{"formula": "the reaction SiN* → N* + Si* on Co/Si-terminated CoSi(100)", "xc": "RPBE//rev-vdW-DF2", "remark": "not checked against measurements", "reaction energy relative to isolated adsorbed species, without coadsorbate interactions [eV]": 0.48}
{"formula": "the reaction BHOH* → BOH* + H* on Mo(110)", "xc": "optB88-vdW//rev-vdW-DF2", "remark": "not checked against measurements", "reaction energy relative to isolated adsorbed species, without coadsorbate interactions [eV]": -0.15}
{"formula": "amorphous Al2O3 with 7.2×10¹⁴ OH/cm²", "case": "reaction O-H* + AlMe2(OiPr) → O-AlMe2* + iPrOH (AlMe2(OiPr) = isopropoxodimethylaluminium) at a full inhibitor layer of aniline (bound by aniline + OH* → C6H6N* + H2O; 4.5 per nm²), 1.11 nm² surface unit cell", "xc": "rev-vdW-DF2//r2SCAN+rVV10", "remark": "not checked against measurements; one patch of a glass that a learned potential made; the slab has a lower form", "reaction energy to the adsorbed products, relative to the separated reactants [eV]": -0.38, "reaction energy between isolated reactants and isolated products [eV]": -0.34}
{"formula": "amorphous WO3 surface bearing 4.1 OH groups per square nanometer, a model of the native oxide on W metal", "case": "reaction O-H* + HfCl4 → O-HfCl3* + HCl at a full inhibitor layer of (dimethylamino)trimethylsilane (bound by SiMe3(NMe2) + H* → SiC3H9* + C2H7N; 2.7 per nm²), 1.46 nm² surface unit cell", "xc": "HSE06-D3(BJ)//r2SCAN+rVV10", "remark": "not checked against measurements; one patch of a glass that a learned potential made", "reaction energy between isolated reactants and isolated products [eV]": 1.17}
{"formula": "bare (110) face of tungsten", "case": "reaction MoO2Cl2 → MoO2Cl* + Cl* at a full inhibitor layer of acetylacetone (enol) (bound by Hacac → C5H7O2* + ½ H2; 2.7 per nm²), 1.48 nm² surface unit cell", "xc": "rev-vdW-DF2//r2SCAN+rVV10", "remark": "not checked against measurements", "reaction energy to the adsorbed products, relative to the separated reactants [eV]": -2.08}
{"formula": "amorphous SiO2 with 4.1×10¹⁴ OH/cm²", "case": "reaction O-[C4H12NSi]* + HfCp2Me2 → O-Hf(C5H5)2Me* + [C4H12NSi]Me (HfCp2Me2 = bis(cyclopentadienyl)dimethylhafnium) at a full inhibitor layer of bis(dimethylamino)dimethylsilane (bound by SiMe2(NMe2)2 + H* → SiC4H12N* + C2H7N; 2.1 per nm²), 1.45 nm² surface unit cell", "xc": "rev-vdW-DF2//r2SCAN+rVV10", "remark": "not checked against measurements; one patch of a glass that a learned potential made; the slab has a lower form", "reaction energy to the adsorbed products, relative to the separated reactants [eV]": -0.89, "reaction energy between isolated reactants and isolated products [eV]": -0.33}
{"formula": "native cobalt oxide, modelled as wurtzite CoO(0001) with 5.7 bridging OH/nm²", "case": "reaction MoCl5 → MoCl4* + Cl* at a full inhibitor layer of aniline (bound by aniline + OH* → C6H6N* + H2O; 3.6 per nm²), 1.40 nm² surface unit cell", "xc": "rev-vdW-DF2//r2SCAN+rVV10", "remark": "not checked against measurements; other bonds change too; this method nearly closes the oxide's gap", "reaction energy to the adsorbed products, relative to the separated reactants [eV]": -2.28}
{"formula": "CH3C(C)C(CH3)O* + O* → CH3C(C)C(CH2)O* + OH* step on the (0001) surface of Ru", "xc": "r2SCAN+rVV10//rev-vdW-DF2", "remark": "not checked against measurements", "reaction energy relative to isolated adsorbed species, without coadsorbate interactions [eV]": 0.46}
{"formula": "clean Si(001)-2×1", "case": "reaction NH3(g) → NH2* + H* (dissociative adsorption; NH2 goes to the Si atom and H to the Ge atom) at neighbouring atoms of two dimers in one row (bare Si and bare Ge), 2.36 nm² cell", "xc": "HSE06-D3(BJ)//r2SCAN+rVV10", "remark": "not checked against measurements; a state with two lone dangling bonds may have a lower, spin-polarized form", "E_rxn (product vs. separated reactants) [eV]": -1.61}
{"formula": "C2H6* dissociation to C2H5* + H* at the (211) surface of rhodium", "xc": "r2SCAN+rVV10//rev-vdW-DF2", "remark": "not checked against measurements; the slab's lower magnetic state isn't used", "reaction energy relative to isolated adsorbed species, without coadsorbate interactions [eV]": -0.36}
{"formula": "β-Si3N4(0001) with surface group densities of 6.0 nm⁻² (OH) and 6.0 nm⁻² (NH)", "case": "reaction EtOH → OEt* + H* (by O-H scission, opening one of the surface's Si-N bonds; EtOH = ethanol), 1.50 nm² surface unit cell", "xc": "r2SCAN+rVV10", "remark": "not checked against measurements; the slab has a lower form", "reaction energy to the adsorbed products, relative to the separated reactants [eV]": 0.31}
{"formula": "the reaction Co(EtCp)* → Co* + (EtCp)* on Si-terminated CoSi2(111)", "xc": "r2SCAN+rVV10//rev-vdW-DF2", "remark": "this method puts whole depositions too far uphill", "reaction energy relative to isolated adsorbed species, without coadsorbate interactions [eV]": 0.87}
{"formula": "splitting of surface-bound MoO(OH) into surface-bound MoO2 and one hydrogen adatom on the (001) face of beta-Mo2N terminated by molybdenum and nitrogen", "xc": "optB88-vdW//rev-vdW-DF2", "remark": "this method puts whole depositions too far uphill", "reaction energy relative to isolated adsorbed species, without coadsorbate interactions [eV]": -0.47}
{"formula": "organosilicate glass (SiCOH) with CH3/Si = 1 (Si22C22O33H66 model)", "case": "reaction Si-O + HF → Si-F + H-O of one molecule with one Si-O bond, minimum from a search over such bonds", "xc": "r2SCAN on r2SCAN+rVV10 geometries", "remark": "the same calculation in r2SCAN+rVV10 missed its lab check on reaction energies; the glass is a bond-switching model", "product-state energy with the free molecule plus empty glass as the zero of energy (negative = more stable) [eV]": -0.72}
{"formula": "Si(100) (2×1) reconstructed surface with every dimer atom capped by one H", "case": "reaction Mo(C6H6)2 → Mo(C6H6)* + C6H6, 1.18 nm² surface unit cell", "xc": "HSE06-D3(BJ)//r2SCAN+rVV10 with a ωB97M-V cluster correction", "remark": "not checked against measurements; a structure isn't fully relaxed; other bonds change too", "reaction energy to the adsorbed products, relative to the separated reactants [eV]": -0.01, "reaction energy between isolated reactants and isolated products [eV]": 0.47}
{"formula": "H-terminated Ge(001)-(2×1) with a single C atom as the dimer partner of the first atom", "case": "reaction H* + H* → H2(g) (recombinative desorption) at neighbouring atoms of two dimers in one row (Ge-H and Ge-H), surface cell area 2.56 nm²", "xc": "HSE06-D3(BJ)//r2SCAN+rVV10", "remark": "not checked against measurements", "net reaction energy to the desorbed, separated products [eV]": 1.67, "surface reaction energy excluding product desorption [eV]": 1.56, "E_des (product) [eV]": 0.11}